DFT results

Q: What does harmonic transition-state theory on optB88-vdW//rev-vdW-DF2 give for the reaction SiH3OC(CH3)(CHC(CH3)(O))* → acac* + SiH3* on Sc/Si-terminated ScSi(010) (axes c < a < b) (acac: acetylacetonate) (remark: the same calculation in rev-vdW-DF2 missed its lab check on barriers; the program warned about an electronic state; a lower, chelated state may have been missed; it probably has a faster way to split)?
A: The base-10 logarithm of the forward reaction rate constant in s⁻¹ at 200 °C is 11.2, the base-10 logarithm of the forward reaction rate constant in s⁻¹ at 300 °C is 11.6 and the base-10 logarithm of the forward reaction rate constant in s⁻¹ at 400 °C is 11.9.

Task: estimate the harmonic transition-state theory on rev-vdW-DF2 result for the reaction Si2H6* → 2 SiH3* on Si-terminated C54-TiSi2(111) precovered with 4.4 CH3CH(CH3)O per nm² (A = 1.36 nm²) (remark: this method missed its lab check on clean surfaces' barriers; the surface itself rearranges; the layer rearranges into a lower form than its reference; an adsorbed state may be short-lived; the layer has a lower arrangement that the search missed; counts from the reactant's rearranged layer; the top may be too high, as its layer is in a higher form than the reactant's; the search may have missed a lower arrangement of the layer; only an estimate, as no saddle converged).
Answer: base-10 logarithm of the forward reaction rate constant in s⁻¹ at 200 °C -3.9, base-10 logarithm of the forward reaction rate constant in s⁻¹ at 300 °C -1.6 and base-10 logarithm of the forward reaction rate constant in s⁻¹ at 400 °C -0.1

Task: estimate the harmonic transition-state theory on optB88-vdW//rev-vdW-DF2 result for dissociation of adsorbed H2 into 2 adsorbed H atoms on Mo(110) at a Br precoverage of 3.6 nm⁻² (A = 1.12 nm²) (remark: the same calculation in rev-vdW-DF2 missed its lab check on clean surfaces' barriers).
Answer: base-10 logarithm of the forward reaction rate constant in s⁻¹ at 200 °C 12.7, base-10 logarithm of the forward reaction rate constant in s⁻¹ at 300 °C 12.8, base-10 logarithm of the forward reaction rate constant in s⁻¹ at 400 °C 12.9, log10 of the site-normalized backward rate constant in s⁻¹ at unit coverages, 300 °C 4.9 and log10 of the probability of reaction per impinging gas molecule at 300 °C, provided the layer does not block it -0.1

Task: estimate the harmonic transition-state theory on optB88-vdW//rev-vdW-DF2 result for the reaction AlH3(N(CH3)3)* → AlH3* + N(CH3)3* on Al-terminated θ-CuAl2(001) precovered with 2.2 acac per nm² (1.83 nm² cell, acac: acetylacetonate) (remark: the same calculation in rev-vdW-DF2 missed its lab check on clean surfaces' barriers; the surface itself rearranges; the layer rearranges into a higher form than its reference, and a lower one may exist; the layer has a lower arrangement that the search missed; only an estimate, as no saddle converged; may be too fast, as any rise to the separated fragments isn't counted).
Answer: base-10 logarithm of the forward reaction rate constant in s⁻¹ at 200 °C 3.2, base-10 logarithm of the forward reaction rate constant in s⁻¹ at 300 °C 5.1 and base-10 logarithm of the forward reaction rate constant in s⁻¹ at 400 °C 6.4

Q: What does harmonic transition-state theory on r²SCAN+rVV10//rev-vdW-DF2 give for the reaction Rh(C2H4)2(Cp)* → Rh(cyclo[CCHCHCHCH])(C2H4)2* + H* on Rh(211) precovered with 15.7 H per nm² (A = 1.78 nm²) (remark: the same calculation in rev-vdW-DF2 missed its lab check on clean surfaces' barriers; the slab's lower magnetic state isn't used; may be too fast, as any rise to the separated fragments isn't counted)?
A: The base-10 logarithm of the forward reaction rate constant in s⁻¹ at 200 °C is 10.0, the base-10 logarithm of the forward reaction rate constant in s⁻¹ at 300 °C is 10.5 and the base-10 logarithm of the forward reaction rate constant in s⁻¹ at 400 °C is 10.9.

Q: What does harmonic transition-state theory on rev-vdW-DF2 give for the reaction Ti(N(CH3)2)2(NH)Cl* → Ti(N(CH3)2)2(HCl)N* on N/Ti-terminated TiN(100) (remark: this method missed its lab check on barriers; probably too high; no saddle, and the path may rise further)?
A: The base-10 logarithm of the forward reaction rate constant in s⁻¹ at 200 °C is -36.5, the base-10 logarithm of the forward reaction rate constant in s⁻¹ at 300 °C is -27.3 and the base-10 logarithm of the forward reaction rate constant in s⁻¹ at 400 °C is -20.8.

Task: estimate the harmonic transition-state theory on optB88-vdW//rev-vdW-DF2 result for the reaction Ru(EtCp)2* → Ru(cyclo[C(CH2CH3)CCHCHCH])(EtCp)* + H* on Ru(10-15) (remark: the same calculation in rev-vdW-DF2 missed its lab check on barriers; the barrier may be too low, as DFT didn't follow the whole path).
Answer: base-10 logarithm of the forward reaction rate constant in s⁻¹ at 200 °C 8.1, base-10 logarithm of the forward reaction rate constant in s⁻¹ at 300 °C 8.9, base-10 logarithm of the forward reaction rate constant in s⁻¹ at 400 °C 9.4, log10 of the site-normalized backward rate constant in s⁻¹ at unit coverages, 300 °C -11.5 and log10 γ at 300 °C, γ = reaction probability per gas-surface collision 0.0

Task: estimate the harmonic transition-state theory on optB88-vdW//rev-vdW-DF2 result for the conversion of adsorbed CH3C(O)O and adsorbed oxygen into adsorbed CH2C(O)O and adsorbed OH on Ni(111) (remark: the same calculation in rev-vdW-DF2 missed its lab check on barriers; the barrier may be too low, as DFT didn't follow the whole path).
Answer: log10 k_fwd (s⁻¹ per site, unit coverages) at 200 °C -3.4, log10 k_fwd (s⁻¹ per site, unit coverages) at 300 °C -0.7, log10 k_fwd (s⁻¹ per site, unit coverages) at 400 °C 1.2 and log10 of the site-normalized backward rate constant in s⁻¹ at unit coverages, 300 °C 7.7

Task: estimate the harmonic transition-state theory on r²SCAN+rVV10//rev-vdW-DF2 result for surface decomposition of CH3Cl* to CH3* + Cl* on the Al termination of Al3Ti(110) (remark: the same calculation in rev-vdW-DF2 missed its lab check on barriers).
Answer: base-10 logarithm of the forward reaction rate constant in s⁻¹ at 200 °C 4.1, base-10 logarithm of the forward reaction rate constant in s⁻¹ at 300 °C 5.6, base-10 logarithm of the forward reaction rate constant in s⁻¹ at 400 °C 6.6, log10 of the site-normalized backward rate constant in s⁻¹ at unit coverages, 300 °C -7.9 and log10 γ at 300 °C, γ = reaction probability per gas-surface collision -6.3

Task: estimate the harmonic transition-state theory on RPBE//rev-vdW-DF2 result for surface decomposition of SiH4* to SiH3* + H* on the Si termination of NbSi2(10-12).
Answer: base-10 logarithm of the forward reaction rate constant in s⁻¹ at 200 °C 13.0, base-10 logarithm of the forward reaction rate constant in s⁻¹ at 300 °C 13.1, base-10 logarithm of the forward reaction rate constant in s⁻¹ at 400 °C 13.1, log10 of the site-normalized backward rate constant in s⁻¹ at unit coverages, 300 °C 8.6 and log10 γ at 300 °C, γ = reaction probability per gas-surface collision -1.4

Task: estimate the harmonic transition-state theory on rev-vdW-DF2 result for the reaction MoOI* → MoO* + I* on Si-terminated hexagonal MoSi2(10-11) (remark: this method missed its lab check on barriers).
Answer: base-10 logarithm of the forward reaction rate constant in s⁻¹ at 200 °C 3.5, base-10 logarithm of the forward reaction rate constant in s⁻¹ at 300 °C 5.0 and base-10 logarithm of the forward reaction rate constant in s⁻¹ at 400 °C 6.1

Task: estimate the harmonic transition-state theory on optB88-vdW//rev-vdW-DF2 result for the RhH(PF3)4* → Rh(PF3)4* + H* step on the Si-terminated RhSi(011) slab (MnP prototype, axes b < a < c) (remark: the same calculation in rev-vdW-DF2 missed its lab check on barriers).
Answer: base-10 logarithm of the forward reaction rate constant in s⁻¹ at 200 °C 9.5, base-10 logarithm of the forward reaction rate constant in s⁻¹ at 300 °C 10.0, base-10 logarithm of the forward reaction rate constant in s⁻¹ at 400 °C 10.4, log10 of the site-normalized backward rate constant in s⁻¹ at unit coverages, 300 °C 4.3 and log10 γ at 300 °C, γ = reaction probability per gas-surface collision -0.4

Q: What does harmonic transition-state theory on optB88-vdW//rev-vdW-DF2 give for N2* → 2 N* on Ni/Si-terminated NiSi(111) (remark: the same calculation in rev-vdW-DF2 missed its lab check on barriers)?
A: The base-10 logarithm of the forward reaction rate constant in s⁻¹ at 200 °C is 2.9, the base-10 logarithm of the forward reaction rate constant in s⁻¹ at 300 °C is 4.8, the base-10 logarithm of the forward reaction rate constant in s⁻¹ at 400 °C is 6.0, the log10 of the site-normalized backward rate constant in s⁻¹ at unit coverages, 300 °C is -6.2 and the log10 γ at 300 °C, γ = reaction probability per gas-surface collision is -10.4.

Task: estimate the harmonic transition-state theory on RPBE//rev-vdW-DF2 result for the reaction Sc(MeCp)3* + H* → Sc(MeCp)2* + MeCpH* on Al/Sc-terminated Al3Sc(111) (MeCpH: 1-methylcyclopentadiene) (remark: the saddle is only one stage's, and another may be higher; DFT didn't follow the whole path).
Answer: log10 k_fwd (s⁻¹ per site, unit coverages) at 200 °C -2.0, log10 k_fwd (s⁻¹ per site, unit coverages) at 300 °C 0.6, log10 k_fwd (s⁻¹ per site, unit coverages) at 400 °C 2.5 and log10 of the site-normalized backward rate constant in s⁻¹ at unit coverages, 300 °C 7.4

Q: What does harmonic transition-state theory on rev-vdW-DF2 give for WO2Cl2* + SiH3* → WO2Cl* + SiH3Cl* on W(110) (remark: this method missed its lab check on barriers; a pose with a barely broken bond is lower)?
A: The log10 k_fwd (s⁻¹ per site, unit coverages) at 200 °C is 1.1, the log10 k_fwd (s⁻¹ per site, unit coverages) at 300 °C is 3.2 and the log10 k_fwd (s⁻¹ per site, unit coverages) at 400 °C is 4.7.

Q: What does harmonic transition-state theory on RPBE//rev-vdW-DF2 give for the reaction AlCl3* + CoCl2* → AlCl4* + CoCl* on Al/Co-terminated CoAl(110) (remark: may include the slab's own magnetism; only an estimate, as no saddle converged)?
A: The log10 k_fwd (s⁻¹ per site, unit coverages) at 200 °C is 0.8, the log10 k_fwd (s⁻¹ per site, unit coverages) at 300 °C is 2.8 and the log10 k_fwd (s⁻¹ per site, unit coverages) at 400 °C is 4.2.

Task: estimate the harmonic transition-state theory on RPBE//rev-vdW-DF2 result for dissociation of adsorbed SiCl4 into SiCl3* and Cl* on Si-terminated t-WSi2(112) (tetragonal) (remark: the saddle is mainly another motion than the bond's breaking; the reactant is unbound in this method, so this means little).
Answer: base-10 logarithm of the forward reaction rate constant in s⁻¹ at 200 °C 4.2, base-10 logarithm of the forward reaction rate constant in s⁻¹ at 300 °C 5.6 and base-10 logarithm of the forward reaction rate constant in s⁻¹ at 400 °C 6.6

Q: What does harmonic transition-state theory on r²SCAN+rVV10//rev-vdW-DF2 give for the reaction SiCl2F2* → SiCl2F* + F* on Si-terminated Mo5Si3(110) (remark: the same calculation in rev-vdW-DF2 missed its lab check on barriers)?
A: The base-10 logarithm of the forward reaction rate constant in s⁻¹ at 200 °C is 1.2, the base-10 logarithm of the forward reaction rate constant in s⁻¹ at 300 °C is 3.1, the base-10 logarithm of the forward reaction rate constant in s⁻¹ at 400 °C is 4.4, the log10 of the site-normalized backward rate constant in s⁻¹ at unit coverages, 300 °C is -1.0 and the log10 γ at 300 °C, γ = reaction probability per gas-surface collision is -10.1.

Task: estimate the harmonic transition-state theory on optB88-vdW//rev-vdW-DF2 result for the reaction ZrCp2* → Zr(cyclo[CCHCHCHCH])(Cp)* + H* on Si-terminated ZrSi2(021) (axes c < a < b) (remark: the same calculation in rev-vdW-DF2 missed its lab check on barriers).
Answer: base-10 logarithm of the forward reaction rate constant in s⁻¹ at 200 °C 9.3, base-10 logarithm of the forward reaction rate constant in s⁻¹ at 300 °C 10.0, base-10 logarithm of the forward reaction rate constant in s⁻¹ at 400 °C 10.4 and log10 of the site-normalized backward rate constant in s⁻¹ at unit coverages, 300 °C -0.8

Task: estimate the harmonic transition-state theory on rev-vdW-DF2 result for surface decomposition of CO2* to CO* + O* on the Si termination of TaSi2(10-12) (remark: this method missed its lab check on barriers; the surface itself rearranges).
Answer: base-10 logarithm of the forward reaction rate constant in s⁻¹ at 200 °C 9.1, base-10 logarithm of the forward reaction rate constant in s⁻¹ at 300 °C 10.1, base-10 logarithm of the forward reaction rate constant in s⁻¹ at 400 °C 10.7 and log10 of the site-normalized backward rate constant in s⁻¹ at unit coverages, 300 °C -4.4

Q: What does harmonic transition-state theory on r²SCAN+rVV10//rev-vdW-DF2 give for the reaction cyclo[CCHCH2CH2CHCH]* → cyclo[CCHCH2CHCHCH]* + H* on Co(0001) (remark: the same calculation in rev-vdW-DF2 missed its lab check on barriers)?
A: The base-10 logarithm of the forward reaction rate constant in s⁻¹ at 200 °C is 10.6, the base-10 logarithm of the forward reaction rate constant in s⁻¹ at 300 °C is 11.0, the base-10 logarithm of the forward reaction rate constant in s⁻¹ at 400 °C is 11.3 and the log10 of the site-normalized backward rate constant in s⁻¹ at unit coverages, 300 °C is 7.1.

Task: estimate the harmonic transition-state theory on r²SCAN+rVV10//rev-vdW-DF2 result for the reaction Ir(CH3C(O)CC(CH3)O)(acac)* → Ir(acac)* + CH3C(O)CC(CH3)O* on Ir(111) (acac: acetylacetonate) (remark: the same calculation in rev-vdW-DF2 missed its lab check on barriers).
Answer: base-10 logarithm of the forward reaction rate constant in s⁻¹ at 200 °C 4.0, base-10 logarithm of the forward reaction rate constant in s⁻¹ at 300 °C 5.8, base-10 logarithm of the forward reaction rate constant in s⁻¹ at 400 °C 7.1 and log10 of the site-normalized backward rate constant in s⁻¹ at unit coverages, 300 °C 6.0

Task: estimate the harmonic transition-state theory on rev-vdW-DF2 result for AlH(N(CH3)3)* → AlH* + N(CH3)3* on Al/Ir-terminated IrAl(110) (remark: this method missed its lab check on barriers; a bond is so stretched that an adsorbate may be little more than its pieces; the saddle has no imaginary mode on a rigid slab).
Answer: base-10 logarithm of the forward reaction rate constant in s⁻¹ at 200 °C 3.6, base-10 logarithm of the forward reaction rate constant in s⁻¹ at 300 °C 5.1 and base-10 logarithm of the forward reaction rate constant in s⁻¹ at 400 °C 6.2

Task: estimate the harmonic transition-state theory on rev-vdW-DF2 result for the elementary step SiH2N(C(CH3)(NCH3))(CH3)* → SiH2* + Me-amd* on the silicon-terminated (111) surface of CoSi2 (Me-amd: N,N'-dimethylacetamidinate) (remark: this method missed its lab check on barriers).
Answer: base-10 logarithm of the forward reaction rate constant in s⁻¹ at 200 °C 4.7, base-10 logarithm of the forward reaction rate constant in s⁻¹ at 300 °C 6.1, base-10 logarithm of the forward reaction rate constant in s⁻¹ at 400 °C 7.0 and log10 of the site-normalized backward rate constant in s⁻¹ at unit coverages, 300 °C 7.6